DFT results

| Crystal | Symmetry | Case | Theory | Remark | DOS near EF (about ±0.4 eV) [states/eV per atom] |
|---|---|---|---|---|---|
| NbTaC2 | P4/nmm, No. 129 | Ti atom occupying a Nb lattice site, sublattice concentration 1/8 | GAM | - | 0.335 |
| LaNb2Ni9 | C2/m | - | vdW-DF | - | 1.133 |
| Ba4RhO6 | I4/mmm | neutral O vacancy (next to 1 Rh), 33-atom cell | HSE06 | doubtful: the run may have ended in a false, metastable or unconverged electronic or spin state | 0.136 |
| Ga2ZrMg | P4/mmm, No. 123 | neutral interstitial N, 32 atoms per supercell | MGGAC | - | 0.310 |